First-principles data

At the DFT (r2SCAN) level, SrPd₂Sb₂ [P4/nmm] shows a volumetric mass density of 7.69 g/cm^3, a formation energy with respect to competing phases of -26 meV atom⁻¹, an atomisation energy per atom of 3.83 eV per atom and a density of states at the Fermi energy of 0.42 per eV per atom.
According to r2SCAN+rVV10, SrZr₄Te₈ [C2/m] has a volumetric mass density of 5.51 g/cm^3, a formation energy with respect to competing phases of 44 meV atom⁻¹, an atomisation energy per atom of 4.71 eV per atom and a density of states at the Fermi energy of 0.42 per eV per atom.
According to r2SCAN+U, tetragonal perovskite PbVO₃ has a volumetric mass density of 7.42 g/cm^3 and a formation energy with respect to competing phases of 15 meV atom⁻¹.
According to DFT (r2SCAN), TiNiZn₃ [P4/nmm] has a volumetric mass density of 7.44 g/cm^3, a formation energy with respect to competing phases of 67 meV atom⁻¹, an atomisation energy per atom of 2.97 eV per atom and a density of states at the Fermi energy of 0.48 per eV per atom.
According to DFT (r2SCAN), TaW₂ [P6₃/mmc] has a volumetric mass density of 17.56 g/cm^3, a formation energy with respect to competing phases of 208 meV atom⁻¹, an atomisation energy per atom of 7.87 eV per atom and a density of states at the Fermi energy of 0.73 per eV per atom.
At the DFT (r2SCAN) level, D022 HfAl₃ shows a volumetric mass density of 6.33 g/cm^3, a formation energy with respect to competing phases of 14 meV atom⁻¹, an atomisation energy per atom of 4.71 eV per atom and a density of states at the Fermi energy of 0.29 per eV per atom.
According to r2SCAN+U, MgFeVMo₃O₁₄ [P1] has a volumetric mass density of 3.67 g/cm^3 and a formation energy with respect to competing phases of 20 meV atom⁻¹.
At the r2SCAN+rVV10 level, BaSrTi₂O₆ [I4mm] shows a volumetric mass density of 5.62 g/cm^3, a formation energy with respect to competing phases of 10 meV atom⁻¹ and an atomisation energy per atom of 6.61 eV per atom.
At the DFT (r2SCAN) level, C14 Laves phase BaMg₂ shows a volumetric mass density of 3.03 g/cm^3, a formation energy with respect to competing phases of -25 meV atom⁻¹, an atomisation energy per atom of 1.92 eV per atom and a density of states at the Fermi energy of 0.83 per eV per atom.
According to r2SCAN+rVV10, antiperovskite Sr₃SbN has a volumetric mass density of 4.81 g/cm^3, a formation energy with respect to competing phases of -105 meV atom⁻¹ and an atomisation energy per atom of 3.85 eV per atom.
At the DFT (r2SCAN) level, TbScS₃ [Pnma] shows a volumetric mass density of 4.67 g/cm^3 and a formation energy with respect to competing phases of 0 meV atom⁻¹.
At the DFT (r2SCAN) level, CaCo₂Si₃ [Cmcm] shows a volumetric mass density of 4.73 g/cm^3, a formation energy with respect to competing phases of 9 meV atom⁻¹, an atomisation energy per atom of 4.76 eV per atom and a density of states at the Fermi energy of 0.31 per eV per atom.
At the r2SCAN+U level, MgCoTi(AsO₄)₃ [R3c] shows a volumetric mass density of 3.84 g/cm^3 and a formation energy with respect to competing phases of 46 meV atom⁻¹.
According to r2SCAN+rVV10, CsAgCl₄ [C2/c] has a volumetric mass density of 3.62 g/cm^3, a formation energy with respect to competing phases of 55 meV atom⁻¹ and an atomisation energy per atom of 2.69 eV per atom.
According to DFT (r2SCAN), LaO(O2) [Cmcm] has a volumetric mass density of 5.76 g/cm^3, a formation energy with respect to competing phases of 59 meV atom⁻¹ and an atomisation energy per atom of 5.42 eV per atom.
At the DFT (r2SCAN) level, Ta2AlC MAX phase [P63/mmc] shows a volumetric mass density of 11.67 g/cm^3, a formation energy with respect to competing phases of 5 meV atom⁻¹, an atomisation energy per atom of 7.37 eV per atom and a density of states at the Fermi energy of 0.312 per eV per atom. When it is measured, the density is 11.46 g/cm³.